crystal  symmetry  system  measured  theory  remark  result
Ti2ZrBa3O9  Cmm2, no. 35  at a pressure of 7.5 GPa  -  DFT-PBEsol  doubtful  hole mass (harmonic mean over directions) 1.122 m_e
Ni6GaBi  Pmm2  -  -  DFT-PBE  -  lattice constant a 4.229 Å; lattice constant b 5.366 Å; lattice constant c 4.507 Å; density 10.24 g/cm³; mean distance to the nearest neighbour 2.535 Å
NiFe  C2/m  +0.8% uniaxial strain along [001]  unstrained Fe0.5Ni0.5 (alloy, Fm-3m): ordered moment = 2.54 μB (single crystal, for Fe, 300 K, disordered, neutron scattering)  WC  -  density of states within about 0.2 eV of the Fermi level 0.882 states/eV per atom; mean Fermi velocity 3.011 10⁵ m/s; spin polarisation near the Fermi level -60.50 %; largest spin moment on one atom 2.633 μB
wurtzite CdSe  P63mc  +3% uniaxial strain along [0001]  -  Stillinger-Weber (force field)  -  energy relative to the unstrained cell 6.712 meV/atom; uniaxial stress, positive in tension 2.595 GPa